Simulation summary

Crystal & Space group & System & Method & Remark & Principal ¹⁷⁷Hf hyperfine value (smallest in size) [MHz] & Principal ¹⁷⁷Hf hyperfine value (middle in size) [MHz] & Principal ¹⁷⁷Hf hyperfine value (largest in size) [MHz] \\
\hline
monoclinic HfO2 & P21/c & Ti on Hf's site next to interstitial N, charge +2, spin 1/2, about C1 symmetry, nucleus: Hf with 7 O at 2.03 to 2.29 Å and 1 N at 2.93 Å, 2.93 Å from the atom with the most spin & HSE06 & the isotropic part lacks core polarization & 17.7 & 17.8 & 22.0 \\